orthorhombic magnesium vanadium oxide (MgV2O5) (space group Cmcm)
functional: r2SCAN+U
density: 3.39 g/cm³
energy above competing phases: 20 meV/atom

triclinic TlBiHf2(BO3)4 (space group P-1)
functional: r2SCAN
density: 6.85 g/cm³
energy above competing phases: 48 meV/atom
cohesive energy: 6.44 eV/atom

orthorhombic Sc-Pd compound Sc3Pd (space group Cmcm)
functional: r2SCAN
density: 4.57 g/cm³
cohesive energy: 4.50 eV/atom
states at Fermi level: 0.849 per eV per atom

rhombohedral cobalt iridium oxide (Co3IrO6) (space group R3)
functional: r2SCAN
density: 8.50 g/cm³
energy above competing phases: 126 meV/atom
cohesive energy: 4.95 eV/atom